At the DFT (r2SCAN) level, LaHfSn₃ intermetallic [P6₃/mmc] shows a bare conduction-electron plasma energy Ep of 2.69 eV, a lowest plasmon energy of 13.60 eV, a solar absorptance αs (opaque) of 44 %, a T_vis of a 10 nm film of 18 %, a width of the hyperbolic region of 0.00 eV and an absorptive part ε2 of the interband dielectric function averaged from 800 to 2500 nm of 33. At the DFT (r2SCAN) level, the strontium lanthanum gallium germanide SrLaGaGe [Amm2] shows a bare conduction-electron plasma energy Ep of 1.88 eV, a minimum unscreened plasma energy over polarizations of 1.54 eV, a lowest plasmon energy of 11.87 eV, a solar absorptance αs (opaque) of 53 %, a T_vis of a 10 nm film of 27 % and a width of the hyperbolic region of 0.00 eV. According to r²SCAN+rVV10, the potassium antimonide K₄Sb₃ [Cmcm] has a bare conduction-electron plasma energy Ep of 1.33 eV, a minimum unscreened plasma energy over polarizations of 0.35 eV, a lowest plasmon energy of 1.13 eV, a threshold photon energy ħω_ib for interband absorption of 0.81 eV, an energy width of the transparent range above the plasmon of 0.00 eV and a solar absorptance αs (opaque) of 74 %. According to DFT (r2SCAN), Y₃Cu₄Zn₄ intermetallic [Immm] has a bare conduction-electron plasma energy Ep of 5.09 eV, a minimum unscreened plasma energy over polarizations of 4.28 eV, a lowest plasmon energy of 13.03 eV, a plasmonic quality factor −ε1/ε2 at 633 nm of 1.7, a solar absorptance αs (opaque) of 26 % and a T_vis of a 10 nm film of 46 %. At the DFT (r2SCAN) level, LaPd₂Ga intermetallic [Pnma] shows a bare conduction-electron plasma energy Ep of 2.80 eV, a minimum unscreened plasma energy over polarizations of 2.59 eV, a lowest plasmon energy of 11.92 eV, a plasmonic quality factor −ε1/ε2 at 633 nm of 0.03, a solar absorptance αs (opaque) of 44 % and a T_vis of a 10 nm film of 25 %. According to DFT (r2SCAN), the palladium telluride Pd₃Te₂ [Cmcm] has a bare conduction-electron plasma energy Ep of 4.85 eV, a minimum unscreened plasma energy over polarizations of 3.52 eV, a lowest plasmon energy of 16.37 eV, a plasmonic quality factor −ε1/ε2 at 633 nm of 0.83, a solar absorptance αs (opaque) of 35 % and a T_vis of a 10 nm film of 38 %. According to DFT (r2SCAN), Y2Ir7 [R-3m] has a bare conduction-electron plasma energy Ep of 3.05 eV, a minimum unscreened plasma energy over polarizations of 2.53 eV, a lowest plasmon energy of 15.12 eV, a plasmonic quality factor −ε1/ε2 at 633 nm of 0.31, a solar absorptance αs (opaque) of 33 % and a T_vis of a 10 nm film of 16 %. According to DFT (r2SCAN), HfTi₂Ta intermetallic [P4/mmm] has a bare conduction-electron plasma energy Ep of 3.59 eV, a minimum unscreened plasma energy over polarizations of 3.16 eV, a lowest plasmon energy of 13.27 eV, a plasmonic quality factor −ε1/ε2 at 633 nm of 0.29, a solar absorptance αs (opaque) of 42 % and a T_vis of a 10 nm film of 36 %. At the r²SCAN+rVV10 level, Pd2PtBi4 [C2/m] shows a bare conduction-electron plasma energy Ep of 5.40 eV, a minimum unscreened plasma energy over polarizations of 4.45 eV, a lowest plasmon energy of 15.31 eV, a plasmonic quality factor −ε1/ε2 at 633 nm of 0.77, a solar absorptance αs (opaque) of 29 % and a T_vis of a 10 nm film of 23 %. At the DFT (r2SCAN) level, CaMg₃Ni₂ intermetallic [P6/mmm] shows a bare conduction-electron plasma energy Ep of 4.75 eV, a minimum unscreened plasma energy over polarizations of 3.95 eV, a lowest plasmon energy of 10.75 eV, a plasmonic quality factor −ε1/ε2 at 633 nm of 0.38, a solar absorptance αs (opaque) of 31 % and a T_vis of a 10 nm film of 27 %. At the DFT (r2SCAN) level, PdAu6Sn [Amm2] shows a bare conduction-electron plasma energy Ep of 5.82 eV, a minimum unscreened plasma energy over polarizations of 5.22 eV, a plasmonic quality factor −ε1/ε2 at 633 nm of 0.78, a solar absorptance αs (opaque) of 30 %, a T_vis of a 10 nm film of 29 % and a width of the hyperbolic region of 0.00 eV. At the DFT (r2SCAN) level, V₆NiAu intermetallic [Pm-3] shows a bare conduction-electron plasma energy Ep of 2.46 eV, a lowest plasmon energy of 14.81 eV, a plasmonic quality factor −ε1/ε2 at 633 nm of 0.24, a solar absorptance αs (opaque) of 35 %, a T_vis of a 10 nm film of 14 % and an absorptive part ε2 of the interband dielectric function averaged from 800 to 2500 nm of 60. At the DFT (r2SCAN) level, LaY3Al8 [R3m] shows a bare conduction-electron plasma energy Ep of 3.12 eV, a minimum unscreened plasma energy over polarizations of 2.97 eV, a lowest plasmon energy of 14.07 eV, a plasmonic quality factor −ε1/ε2 at 633 nm of 0.07, a solar absorptance αs (opaque) of 40 % and a T_vis of a 10 nm film of 16 %. According to DFT (r2SCAN), LaPtAs [I41md] has a bare conduction-electron plasma energy Ep of 2.43 eV, a minimum unscreened plasma energy over polarizations of 1.65 eV, a lowest plasmon energy of 13.37 eV, a solar absorptance αs (opaque) of 56 %, a T_vis of a 10 nm film of 32 % and a width of the hyperbolic region of 0.00 eV. According to DFT (r2SCAN), ScPdAuAl intermetallic [F-43m] has a bare conduction-electron plasma energy Ep of 5.77 eV, a lowest plasmon energy of 12.82 eV, a plasmonic quality factor −ε1/ε2 at 633 nm of 1.3, a solar absorptance αs (opaque) of 35 %, a T_vis of a 10 nm film of 53 % and an absorptive part ε2 of the interband dielectric function averaged from 800 to 2500 nm of 35. According to DFT (r2SCAN), the scandium hafnium nitride Sc₅HfN₅ [C2/m] has a bare conduction-electron plasma energy Ep of 3.82 eV, a minimum unscreened plasma energy over polarizations of 3.48 eV, a lowest plasmon energy of 14.21 eV, a solar absorptance αs (opaque) of 55 %, a T_vis of a 10 nm film of 59 % and a width of the hyperbolic region of 0.00 eV. At the DFT (r2SCAN) level, Sc₄Pt₂AuZn intermetallic [R-3m] shows a bare conduction-electron plasma energy Ep of 4.52 eV, a minimum unscreened plasma energy over polarizations of 4.16 eV, a lowest plasmon energy of 12.56 eV, a plasmonic quality factor −ε1/ε2 at 633 nm of 0.61, a solar absorptance αs (opaque) of 40 % and a T_vis of a 10 nm film of 57 %. At the DFT (r2SCAN) level, FeIr₃ intermetallic [I4/mmm] shows a bare conduction-electron plasma energy Ep of 5.53 eV, a minimum unscreened plasma energy over polarizations of 4.69 eV, a plasmonic quality factor −ε1/ε2 at 633 nm of 0.12, a solar absorptance αs (opaque) of 30 %, a T_vis of a 10 nm film of 8 % and a width of the hyperbolic region of 0.00 eV. At the DFT (r2SCAN) level, Sc₆IrPd₅ intermetallic [Cmmm] shows a bare conduction-electron plasma energy Ep of 5.61 eV, a minimum unscreened plasma energy over polarizations of 5.44 eV, a lowest plasmon energy of 10.93 eV, a plasmonic quality factor −ε1/ε2 at 633 nm of 0.70, a solar absorptance αs (opaque) of 38 % and a T_vis of a 10 nm film of 54 %. At the DFT (r2SCAN) level, Ti3Co2Ni [P4/mmm] shows a bare conduction-electron plasma energy Ep of 3.90 eV, a minimum unscreened plasma energy over polarizations of 1.95 eV, a lowest plasmon energy of 15.91 eV, a solar absorptance αs (opaque) of 47 %, a T_vis of a 10 nm film of 26 % and a width of the hyperbolic region of 0.00 eV. According to DFT (r2SCAN), the lanthanum nickel nitride LaNiN [P4₂/mmc] has a bare conduction-electron plasma energy Ep of 1.81 eV, a minimum unscreened plasma energy over polarizations of 1.67 eV, a lowest plasmon energy of 12.63 eV, a solar absorptance αs (opaque) of 56 %, a T_vis of a 10 nm film of 31 % and a width of the hyperbolic region of 0.00 eV. At the DFT (r2SCAN) level, Ag₂As₃Se₆ [C2/m] shows a bare conduction-electron plasma energy Ep of 3.13 eV, a minimum unscreened plasma energy over polarizations of 2.40 eV, a lowest plasmon energy of 18.12 eV, a solar absorptance αs (opaque) of 50 %, a T_vis of a 10 nm film of 15 % and a width of the hyperbolic region of 0.00 eV. According to DFT (r2SCAN), the lanthanum manganese zinc nitride La₂MnZnN [P4/mmm] has a bare conduction-electron plasma energy Ep of 2.78 eV, a minimum unscreened plasma energy over polarizations of 2.46 eV, a lowest plasmon energy of 11.91 eV, a plasmonic quality factor −ε1/ε2 at 633 nm of 0.21, a solar absorptance αs (opaque) of 42 % and a T_vis of a 10 nm film of 31 %. According to DFT (r2SCAN), TaRh₅Zn₄ intermetallic [P4/mmm] has a bare conduction-electron plasma energy Ep of 4.12 eV, a minimum unscreened plasma energy over polarizations of 3.41 eV, a lowest plasmon energy of 13.23 eV, a solar absorptance αs (opaque) of 42 %, a T_vis of a 10 nm film of 25 % and a width of the hyperbolic region of 0.00 eV.